Calculated properties

According to r2SCAN+rVV10, C₁₀H₈Cl₂N₂O₂ (space group #9) has a mean Bader charge on carbon atoms of 0.40 e, a mean Bader charge on hydrogen atoms of 0.21 e, a mean Bader charge on oxygen atoms of -1.24 e, a mean Bader charge on nitrogen atoms of -1.32 e and a mean Bader charge on chlorine atoms of -0.26 e. At the r2SCAN level, barium indate (space group #25) shows a mean Bader charge on barium atoms of 1.56 e, a mean Bader charge on indium atoms of 1.83 e and a mean Bader charge on oxygen atoms of -1.35 e. According to r2SCAN, V₄Ga₃Cs₃O₁₆ (space group #2) has a mean Bader charge on cesium atoms of 0.91 e, a mean Bader charge on gallium atoms of 2.02 e, a mean Bader charge on vanadium atoms of 2.26 e and a mean Bader charge on oxygen atoms of -1.11 e. According to r2SCAN, ZnNi₅Fe₄ (space group #47) has a mean Bader charge on iron atoms of 0.34 e, a mean Bader charge on nickel atoms of -0.31 e and a mean Bader charge on zinc atoms of 0.18 e. At the r2SCAN level, Hf₂S₃ (space group #9) shows a mean Bader charge on hafnium atoms of 1.96 e and a mean Bader charge on sulfur atoms of -1.31 e. According to r2SCAN, MoSr₃N₄ (space group #61) has a mean Bader charge on strontium atoms of 1.50 e, a mean Bader charge on molybdenum atoms of 2.05 e and a mean Bader charge on nitrogen atoms of -1.64 e. According to r2SCAN+rVV10, C16H14CdN6S4 (space group P-1) has a mean Bader charge on cadmium atoms of 1.31 e, a mean Bader charge on carbon atoms of 0.26 e, a mean Bader charge on nitrogen atoms of -1.41 e, a mean Bader charge on hydrogen atoms of 0.17 e and a mean Bader charge on sulfur atoms of 0.17 e. At the r2SCAN level, rhombohedral neodymium oxyfluoride shows a mean Bader charge on neodymium atoms of 2.27 e, a mean Bader charge on oxygen atoms of -1.41 e and a mean Bader charge on fluorine atoms of -0.85 e. At the r2SCAN level, PtCoZrMg (space group #216) shows a mean Bader charge on magnesium atoms of 1.59 e, a mean Bader charge on zirconium atoms of 1.63 e, a mean Bader charge on cobalt atoms of -0.80 e and a mean Bader charge on platinum atoms of -2.41 e. According to r2SCAN, CuY₅ (space group #12) has a mean Bader charge on yttrium atoms of 0.51 e and a mean Bader charge on copper atoms of -2.10 e. According to r2SCAN+rVV10, C₆H₆CrN₄S₂ (space group #19) has a mean Bader charge on chromium atoms of 1.55 e, a mean Bader charge on carbon atoms of 0.52 e, a mean Bader charge on nitrogen atoms of -1.43 e, a mean Bader charge on hydrogen atoms of 0.12 e and a mean Bader charge on sulfur atoms of 0.19 e. At the r2SCAN level, BeLi₂Cl₄ (space group #121) shows a mean Bader charge on lithium atoms of 0.90 e, a mean Bader charge on beryllium atoms of 1.72 e and a mean Bader charge on chlorine atoms of -0.88 e. According to r2SCAN+rVV10, Bi₃PtSr (space group #31) has a mean Bader charge on strontium atoms of 1.41 e, a mean Bader charge on platinum atoms of -1.04 e and a mean Bader charge on bismuth atoms of -0.12 e. According to r2SCAN+U, maricite sodium manganese phosphate has a mean Bader charge on sodium atoms of 0.89 e, a mean Bader charge on manganese atoms of 1.60 e, a mean Bader charge on phosphorus atoms of 3.86 e and a mean Bader charge on oxygen atoms of -1.59 e. At the r2SCAN+rVV10 level, LaNa₂RbBr₆ (space group #146) shows a mean Bader charge on rubidium atoms of 0.86 e, a mean Bader charge on sodium atoms of 0.88 e, a mean Bader charge on lanthanum atoms of 2.03 e and a mean Bader charge on bromine atoms of -0.77 e. At the r2SCAN level, Ru₅HfSc₄ (space group #123) shows a mean Bader charge on scandium atoms of 1.49 e, a mean Bader charge on hafnium atoms of 1.53 e and a mean Bader charge on ruthenium atoms of -1.50 e. At the r2SCAN level, Li4MgGe2S7 (space group Cc) shows a mean Bader charge on lithium atoms of 0.89 e, a mean Bader charge on magnesium atoms of 1.68 e, a mean Bader charge on germanium atoms of 1.47 e and a mean Bader charge on sulfur atoms of -1.17 e. At the r2SCAN level, AlZn₄Mg₂Ba (space group #166) shows a mean Bader charge on barium atoms of 1.21 e, a mean Bader charge on magnesium atoms of 1.44 e, a mean Bader charge on zinc atoms of -1.08 e and a mean Bader charge on aluminum atoms of 0.22 e. At the r2SCAN level, Ru₂EuP₂ (space group #139) shows a mean Bader charge on europium atoms of 1.42 e, a mean Bader charge on ruthenium atoms of -0.18 e and a mean Bader charge on phosphorus atoms of -0.53 e. According to r2SCAN, SrTiSi2O7 (space group Cmcm) has a mean Bader charge on strontium atoms of 1.69 e, a mean Bader charge on titanium atoms of 2.28 e, a mean Bader charge on silicon atoms of 3.34 e and a mean Bader charge on oxygen atoms of -1.52 e. At the r2SCAN level, lanthanum fluorocarbonate (space group #189) shows a mean Bader charge on lanthanum atoms of 2.36 e, a mean Bader charge on carbon atoms of 2.38 e, a mean Bader charge on oxygen atoms of -1.32 e and a mean Bader charge on fluorine atoms of -0.79 e. According to r2SCAN+U+rVV10, MnNa₂RbBr₆ (space group #1) has a mean Bader charge on rubidium atoms of 0.85 e, a mean Bader charge on sodium atoms of 0.87 e, a mean Bader charge on manganese atoms of 1.40 e and a mean Bader charge on bromine atoms of -0.67 e. According to r2SCAN+rVV10, HgBrF5 (space group C2/c) has a mean Bader charge on mercury atoms of 1.41 e, a mean Bader charge on bromine atoms of 1.53 e and a mean Bader charge on fluorine atoms of -0.59 e. At the r2SCAN level, Al₁₁NiTi₄ (space group #99) shows a mean Bader charge on titanium atoms of 0.92 e, a mean Bader charge on nickel atoms of -1.38 e and a mean Bader charge on aluminum atoms of -0.21 e. At the r2SCAN+rVV10 level, SnC₅ONH₄SCl (space group #2) shows a mean Bader charge on chlorine atoms of -0.70 e. According to r2SCAN, Ta₁₂BaS₁₆ (space group #8) has a mean Bader charge on barium atoms of 1.59 e, a mean Bader charge on tantalum atoms of 1.43 e and a mean Bader charge on sulfur atoms of -1.17 e. According to r2SCAN, Sc12Fe6Sb (space group Im-3) has a mean Bader charge on scandium atoms of 1.19 e, a mean Bader charge on iron atoms of -1.93 e and a mean Bader charge on antimony atoms of -2.25 e. At the r2SCAN level, AuPt₂Ir (space group #166) shows a mean Bader charge on iridium atoms of 0.13 e, a mean Bader charge on platinum atoms of -0.07 e and a mean Bader charge on gold atoms of 0.00 e. At the r2SCAN level, Ca₇Sr₂ (space group #189) shows a mean Bader charge on strontium atoms of 0.42 e and a mean Bader charge on calcium atoms of -0.12 e. At the r2SCAN level, Ga₅AgRh₄ (space group #123) shows a mean Bader charge on rhodium atoms of -0.66 e, a mean Bader charge on silver atoms of -0.21 e and a mean Bader charge on gallium atoms of 0.57 e. According to r2SCAN+rVV10, PdSeIBr (space group #2) has a mean Bader charge on palladium atoms of 0.20 e, a mean Bader charge on selenium atoms of 0.14 e, a mean Bader charge on iodine atoms of -0.11 e and a mean Bader charge on bromine atoms of -0.22 e. At the r2SCAN level, GaPd₁₂Hf₃ (space group #123) shows a mean Bader charge on hafnium atoms of 1.85 e, a mean Bader charge on palladium atoms of -0.52 e and a mean Bader charge on gallium atoms of 0.65 e.